DFT results

At the r²SCAN level, the point defect Sb_Ga in gallium arsenide (spin state with total moment 1 μB for defect charge +1 and 0 μB for defect charge 0) (remark: this method missed its lab check) shows a charge-state transition level (0/+) referenced to the VBM of 0.86 eV and a charge-state transition level (0/+) under the CBM of 0.10 eV.
At the HSE06 level, the point defect Ru_i in cubic Ga7AlAs8 (F-43m, No. 216) (ordered alloy) (remark: a lower state may be missing; spin-orbit coupling matters here, and is left out; less sure for a partly filled d or f shell; a charge may not be stable; this method missed its lab check) shows a charge-state transition level (+/2+) referenced to the VBM of 0.22 eV and a charge-state transition level (+/2+) under the CBM of 1.27 eV.
At the HSE06 level, the point defect As_Se in zinc selenide (lowest formation energy configuration for each q) (remark: the spin is unsure; not checked against measurements) shows a charge-state transition level (0/+) referenced to the VBM of 0.33 eV, a pressure coefficient of ε(+1/0) − E_V of -110 meV/GPa and a pressure derivative of the (+1/0) level depth below the conduction-band minimum of 183 meV/GPa.
At the DD-RSH-CAM level, the point defect N_i in tetragonal GaAlSb2 (P-4m2, No. 115) (ordered alloy) (remark: a lower state may be missing; spin-orbit coupling matters here, and is left out; this method missed its lab check) shows a charge-state transition level (−/0) referenced to the VBM of 0.58 eV and a charge-state transition level (−/0) under the CBM of 0.58 eV.
According to r2SCAN with HSE06 band edges, the point defect Cu_Si in zircon (ZrSiO4) (remark: less sure for a partly filled d or f shell; the host's gap may be too narrow; this method missed its lab check) has a charge-state transition level (0/+) referenced to the VBM of 0.80 eV, a charge-state transition level (0/+) under the CBM of 5.65 eV, a charge-state transition level (−/0) referenced to the VBM of 1.67 eV, a charge-state transition level (−/0) under the CBM of 4.78 eV, a charge-state transition level (2−/−) referenced to the VBM of 3.03 eV and a charge-state transition level (2−/−) under the CBM of 3.42 eV.
According to DD-r2SCAN, the point defect Bi_Hf in zircon-type hafnium silicate (spin state with total moment 0 μB for defect charge +1 and 1 μB for defect charge 0) has a charge-state transition level (0/+) referenced to the VBM of 2.55 eV and a charge-state transition level (0/+) under the CBM of 6.03 eV.
At the DD-RSH-CAM level, the point defect Ar_i in monoclinic boron carbide (Cm, No. 8) (remark: the carriers may be the host's own; a lower state may be missing; the guest may have taken a host atom's site; this method missed its lab check) shows a charge-state transition level (0/2+) referenced to the VBM of 1.59 eV, a charge-state transition level (0/2+) under the CBM of 2.43 eV, a charge-state transition level (2−/0) referenced to the VBM of 3.07 eV and a charge-state transition level (2−/0) under the CBM of 0.94 eV.
At the r²SCAN level, Mg on Si's site next to interstitial H in beta-Si3N4 (P63/m) (in its lowest form at each charge) (remark: the pair may not be bound; not checked against measurements) shows a charge-state transition level (3−/−) referenced to the VBM of 4.00 eV, a pressure coefficient of ε(-1/-3) − E_V of 12 meV/GPa and a pressure derivative of the (-1/-3) level depth below the conduction-band minimum of 3 meV/GPa.
According to DD-RSH-CAM, the point defect Re_Cd in cadmoselite (cadmium selenide) (remark: spin-orbit coupling matters here, and is left out; less sure for a partly filled d or f shell) has a charge-state transition level (2+/3+) referenced to the VBM of 0.38 eV, a charge-state transition level (2+/3+) under the CBM of 1.72 eV, a charge-state transition level (+/2+) referenced to the VBM of 0.74 eV, a charge-state transition level (+/2+) under the CBM of 1.36 eV, a charge-state transition level (0/+) referenced to the VBM of 1.25 eV and a charge-state transition level (0/+) under the CBM of 0.86 eV.
According to HISS, As on Si's site next to P on C's site in 4H-SiC (P63mc) (on the hexagonal site of C and the quasi-cubic site of Si, net spin 1 μB at charge +1 and 0 μB at charge 0) (remark: one charge is never the lowest (negative U); the same atoms are lower as another defect; this method missed its lab check) has a charge-state transition level (0/+) referenced to the VBM of 2.86 eV and a charge-state transition level (0/+) under the CBM of 0.82 eV.
According to HSE06, the (F_O + Sr_Hf) complex in orthorhombic hafnium oxide (Pca2_1, No. 29) (lowest formation energy configuration for each q) (remark: not checked against measurements) has a charge-state transition level (3−/−) referenced to the VBM of 5.75 eV, a pressure coefficient of ε(-1/-3) − E_V of 9 meV/GPa and a pressure derivative of the (-1/-3) level depth below the conduction-band minimum of -1 meV/GPa.
At the r²SCAN level, an interstitial Ag atom in amorphous hydrogenated silicon nitride, a-SiN:H, containing 20 at.% H (averaged over the lowest-energy site in each cell) (remark: not checked against measurements; the glass is a bond-switching model; the guest binds to a flaw of the glass in some cells; charge or spin leaves the guest in some cells; inside a band) shows a charge-state transition level (+/2+) referenced to the VBM of -0.39 eV.